Simulation summary

In experiments on BiPtTe (maslovite, Pa-3), the density is 11.81 g/cm³ (calculated from X-ray cell). r2SCAN+rVV10 predicts that BiPtTe (Pmn2_1, no. 31) has a theoretical density of 11.30 g/cm^3, a decomposition energy (negative if stable) of 15 meV per atom, an atomisation energy per atom of 4.08 eV atom⁻¹ and a total density of states (TDOS) at EF of 0.51 per eV per atom.

DFT (r2SCAN) gives Hf2NbC3 (P-3m1, no. 164) a theoretical density of 11.17 g/cm^3, a decomposition energy (negative if stable) of 0 meV per atom, an atomisation energy per atom of 7.95 eV atom⁻¹ and a total density of states (TDOS) at EF of 0.25 per eV per atom.

r2SCAN+rVV10 predicts that Sr4As2O (I4/mmm, no. 139) has a theoretical density of 4.52 g/cm^3, a decomposition energy (negative if stable) of -43 meV per atom and an atomisation energy per atom of 4.27 eV atom⁻¹.

r2SCAN+rVV10 predicts that Pd6Se (Pnma, no. 62) has a theoretical density of 10.85 g/cm^3, a decomposition energy (negative if stable) of 87 meV per atom, an atomisation energy per atom of 4.24 eV atom⁻¹ and a total density of states (TDOS) at EF of 0.67 per eV per atom.

r2SCAN+rVV10 gives Ac2Cu (Pnma, no. 62) a theoretical density of 8.49 g/cm^3 and an atomisation energy per atom of 4.00 eV atom⁻¹.

DFT (r2SCAN) gives In5As3S3 (Pmm2) a theoretical density of 4.72 g/cm^3, a decomposition energy (negative if stable) of 43 meV per atom and an atomisation energy per atom of 3.19 eV atom⁻¹.

r2SCAN+U gives MgMnCr4O8 (F-43m, no. 216) a theoretical density of 4.66 g/cm^3 and a decomposition energy (negative if stable) of 2 meV per atom.

r2SCAN+U predicts that Ca3Mn2Si3O12 (I4_1/a, no. 88) has a theoretical density of 3.82 g/cm^3 and a decomposition energy (negative if stable) of 5 meV per atom.